crystal, symmetry, case, method, remark, result
AlPt₅Sn, P4/mmm, "neutral Al vacancy, supercell size: 28 atoms", DFT-LDA, -, DOS near EF (about ±0.4 eV) 0.712 states/eV per atom
Mn₂NiPt₆ (001) surface, Fmmm, 5.8 Å slab, MACE-MPA-0 (machine-learned potential), not the ground state, E_surf 1.90 J m⁻²
Cs₃I₅Rb₂ (100) surface, C2/m, 7.6 Å slab, HISS, -, calculated direct band gap 3.916 eV
Ga₃In₂P₂Sb₃ (010) surface, Cm, 8.5 Å slab, HSE06 hybrid DFT, -, E_surf 0.49 J m⁻²